Calculated properties

With MS2, we obtain for Ge2HfO8Sn in #119 (remark: doubtful: it includes the strain energy of another functional's geometry) a formation energy of -2.10 eV/atom. Calculations on a sheet of ε-GaTe in P-6m2 (1 layer) with PET-OMAD-S+D3(BJ) (machine-learned potential) yield a cleavage energy of 0.51 J/m2. Calculations on a neutral Si-on-C antisite (site 2 of 4) in ZrSi5C6 in R3 (24-atom cell, from the pure elements) with PBEsol (remark: doubtful: it includes the strain energy of another functional's geometry) yield a formation energy of 2.87 eV. Calculations on a neutral S-on-Sn antisite in S6Sn2Ti in #164 (supercell size: 36 atoms, reference: pure elements) with vdW-DF-cx (remark: doubtful: it includes the strain energy of another functional's geometry) yield a formation energy of 1.95 eV. With SCAN, we obtain for Al at the Mg position in Ga3Mg in #194 (1 out of 6) (remark: doubtful) a density of states within about 0.4 eV of the Fermi level of 0.414 states/eV per atom. Calculations on the (110) cubic strontium chloride surface (22.0 Å thick layer) with PBE yield an ionization energy of 6.01 eV. With HSE06@PBE, we obtain for the (010) K2PtS2 surface in #71 (6.9 Å thick layer) an electron affinity of 2.22 eV. Calculations on Au at the Co position in CoNi2Si6 in #164 (1 out of 4) with PBE yield a lattice constant a of 3.851 Å, a lattice constant c of 9.514 Å, a mean distance from the doped site to its 8 nearest neighbours of 2.519 Å and a change in volume per atom of 3.614 %. Calculations on GeHf2O8Si in #82 with PBE yield a volume of 10.3 Å³/atom. Calculations on the (110) C2GeSi3 surface in #20 (4.5 Å thick layer) with HSE06@PBE (remark: doubtful: the gap is so narrow that the bands may be crossed or inverted) yield a theoretical band gap of 0.13 eV. With PBE0@PBE, we obtain for the (010) CsGaSe3 surface in #14 (6.4 Å thick layer) an ionization energy of 5.35 eV. With optB88-vdW, we obtain for an ultrathin sheet of Ga2Se2Te in #166 (layer count 2) a density of states within about 0.2 eV of the Fermi level of 0.283 states/eV per atom. Calculations on TaNbTi6Si8 in Fmmm with PBE yield a density of states within about 0.4 eV of the Fermi level of 0.610 states/eV per atom and an energy of mixing from NbTi3Si4 and TaTi3Si4 in the Pmmm structure of -0.024 meV/atom. Calculations on HfKLaO6Ti in #216 with rSCAN yield a volume of 12.8 Å³/atom. With r2SCAN, we obtain for In at the Sn position in NNaSn in #186 (1 out of 8) a net spin moment of the cell of 0.999 μB and a largest spin moment on one atom of 0.187 μB. With PBE, we obtain for the neutral H interstitial in Ge3Hf3N8 in #146 (28 atoms/cell) a theoretical widest gap near the Fermi level of 1.313 eV and a theoretical gap between filled and empty levels of 0.000 eV. Calculations on the (10-10) surface of TaMoN2 in P-3m1 (5.0 Å film) with PBEsol (remark: doubtful) yield a density of states within about 0.2 eV of the Fermi level of 0.387 states/eV per atom. Calculations on S2Se2TaW in #156 with PBE+D3(BJ) yield a density of states within about 0.4 eV of the Fermi level of 0.354 states/eV per atom. With revPBE, we obtain for a neutral Si-site vacancy in titanium orthosilicate in #65 (24 atoms/cell) a net spin moment of the cell of 3.938 μB and a largest spin moment on one atom of 0.836 μB. With PBE, we obtain for Au at the Hg position in HgPbS2 in #160 (1 out of 7) (remark: doubtful) a net spin moment of the cell of 0.000 μB and a largest spin moment on one atom of 0.000 μB. With PBEsol, we obtain for Ge at the Al position (4-fold site) in Al4Sr in #139 (1 out of 20) a substitution energy of -0.09 eV. With PW91, we obtain for CrN2Nb2W in #99 a density of states within about 0.4 eV of the Fermi level of 0.353 states/eV per atom. With PBE+U, we obtain for As2NiO6 in #162 a theoretical widest gap near the Fermi level of 2.084 eV and a theoretical gap between filled and empty levels of 2.084 eV. Calculations on a neutral Mg-on-Ge antisite in GeMg2O6Sn in #146 (supercell size: 40 atoms, reference: pure elements) with MACE-MPA-0 (machine-learned potential) yield a formation energy of 1.33 eV. With LDA, we obtain for FeGe2Mn in #4 a net magnetic moment of 0.79 μB/atom. Calculations on the (001) copper diselenide surface in #205 (12.1 Å thick layer) with PBE yield a work function of 4.93 eV. Calculations on AgFe3 in #221 with PBEsol (remark: doubtful) yield an energy of mixing from Ag and Fe in the Fm-3m structure of 304.3 meV/atom. Calculations on the (001) indium surface in #139 (9.2 Å thick layer) with PBE yield a work function of 3.90 eV. Measurements on In (I4/mmm) find a work function of 4.1 eV. With PBE, we obtain for As at the Si position in B20 rhodium silicide in #198 (1 out of 16) a lattice constant a of 4.733 Å, a mean distance from the doped site to its 7 nearest neighbours of 2.567 Å and a change in volume per atom of 0.923 %. Calculations on the (010) calcium plumbate surface in #55 (14.9 Å thick layer) with HSE06@PBE yield a theoretical smallest direct gap of 2.873 eV. Calculations on the (010) Cu3Pt surface in #12 (5.4 Å thick layer) with PBEsol yield a density of states within about 0.2 eV of the Fermi level of 0.376 states/eV per atom. Calculations on an ultrathin sheet of HfS4Sn in #12 (layer count 2) with PBE+D3(BJ) yield an electron affinity of 6.20 eV.